Calculated properties

* BaHfN2 (space group R3m), under biaxial strain of -2.4% in the (0001) plane: DFT-PBEsol static dielectric constant 12.5
* zinc-blende gallium(III) nitride, under 1.5 GPa pressure: DFT-PBE static dielectric constant 10.9 [experiment: GaN (zincblende, F-43m) at ambient pressure: static permittivity 9.4 (300 K)]
* Sr2HfTiO6 (space group Amm2): DFT-PBEsol static dielectric constant 71.7 [experiment: SrHf0.5Ti0.5O3 (alloy): static permittivity 62.8 (epitaxial film, grown at 750 °C)]
* Al5NP4 (space group Imm2): DFT-PBE (remark: doubtful) static dielectric constant 12.2
* HgBe5Te6 (space group Cm): DFT-PBEsol static dielectric constant 10.4
* ZrSSe (space group C2/m), keeping the SnSSe lattice: PBE+D3(BJ) (remark: doubtful) static dielectric constant 42.1
* SnHfO4 (space group Cmmm), keeping the SnGeO4 lattice: DFT-PBE static dielectric constant 15.8
* WSSe (space group Pm), -3.6% biaxial strain in the (001) plane, other dimensions held: PBE+D3(BJ) (remark: doubtful) static dielectric constant 13.1
* ScBi2AlO6 (space group R-3): DFT-PBEsol static dielectric constant 63.0
* brizziite (sodium antimonate), under biaxial strain of +0.5% in the (0001) plane: DFT-PBEsol static dielectric constant 7.9
* 2H-WSe2 (space group P63/mmc), at 1.5 GPa: PBE+D3(BJ) static dielectric constant 13.7 [experiment: WSe2 (P63/mmc) at ambient pressure: static permittivity 9 (along c)]
* BiIn3O6 (space group R3): DFT-PBEsol static dielectric constant 18.7
* CuCNTe (space group R3m): DFT-PBEsol static dielectric constant 6.1
* PbBi2TiO6 (space group R3), -1% biaxial strain in the (0001) plane: DFT-PBEsol static dielectric constant 40.1
* actinium trichloride (space group P6_3/m), keeping the AcBr3 lattice: r2SCAN+D4 static dielectric constant 9.9
* Cs2ClBr (space group P4/mmm), +3% biaxial strain in the (001) plane, other dimensions held: DFT-PBEsol static dielectric constant 12.6
* B1 aluminum nitride: DFT-PBE static dielectric constant 20.2 [experiment: AlN (wurtzite, P63mc): static permittivity 8.5 (approximate)]
* SnSiO4 (space group Pmn2_1), ε_biax = +1.5% in the (100) plane, all other strains zero: DFT-PBEsol static dielectric constant 13.7
* HfSiC2 (space group P6_3mc), under 5 GPa pressure: DFT-PBEsol (remark: doubtful) static dielectric constant 18.9
* Al2SeS (space group P-6m2), under biaxial strain of +1.5% in the (0001) plane: PBE+D3(BJ) static dielectric constant 8.3
* strontium hydride chloride (space group P4/nmm): RPBE static dielectric constant 11.4
* ScLuO3 (space group P3m1): DFT-PBEsol static dielectric constant 21.4
* β-silicon nitride, under 9 GPa pressure: DFT-PBEsol static dielectric constant 8.1 [experiment: Si3N4 (P63/m) at ambient pressure: static permittivity 7.9 (ceramic, hot-pressed, at 10 GHz)]
* Ga3Al3P5As (space group Pmm2): DFT-PBE static dielectric constant 12.0